DFT results

compound & space group & case & functional & work function φ [eV] \\
\hline
tetragonal Al4LaY5 & P4/mmm & (110) face, t_film = 5.0 Å & DFT (PBEsol) & 3.06 \\